According to PBEsol, BaSr$_{3}$Zn$_{2}$(110) (C2/m, #12) (thickness t = 12.8 Å) has a work function of 2.61 eV.
According to r2SCAN, CdHg$_{2}$S$_{2}$Se(010) (Cmc2$_{1}$, #36) (thickness t = 7.3 Å) has a surface energy of 0.23 J/m2.
At the PBEsol level, CaAgCuSi$_{2}$ (I$\bar{4}$m2, #119) shows a density of states within about 0.2 eV of the Fermi level of 0.286 states/eV per atom, a shear modulus (Hill average) of 50.40 GPa, a Young's modulus (Hill average) of 128.7 GPa, an elastic constant C11 of 162.3 GPa, an elastic constant C12 of 39.00 GPa and an elastic constant C13 of 72.10 GPa.
At the MACE-MPA-0 (machine-learned potential) level, a neutral silver antisite on the arsenic site in Ag$_{2}$ZnAsS$_{4}$ (I$\bar{4}$, #82) (32-atom simulation cell, with respect to the elemental phases) shows a formation energy of 0.69 eV.